First-principles data

Cu3AgHg2Sn2S4Se4 in P1 was studied in r2SCAN, where its average bond length from Ag to its 4 closest atoms equals 2.581 Å.